Simulation summary

With DFT (r2SCAN), we obtain for hexagonal SiC (4H, P6₃mc) with 3.0×10²¹ B atoms/cm³ occupying 6.25% of the Si positions (periodic array of neutral dopants, site beside 4 C (hexagonal), at the undoped r2SCAN lattice, site symmetry 3m) (remark: not checked against measurements; another form is close in energy, and other methods may prefer it) a Δc/c upon cell relaxation of -0.581 %, a lattice strain perpendicular to the c axis upon cell relaxation of -0.634 %, a Δa/a per unit doping concentration of -2.04 Å³ and a computed bandgap variation arising from impurity-induced lattice strain alone of -0.004 eV.